Computed values

crystal  symmetry  functional  remark  formation energy referenced to the Cmmm phases of Nb₆MoMn and V₆MoMn [meV per atom]
NbV₅MoMn  Amm2  BEEF-vdW  doubtful: it includes the strain energy of another functional's geometry  29.98
Nb₂V₄MoMn  Cmmm  BEEF-vdW  doubtful: it includes the strain energy of another functional's geometry  39.60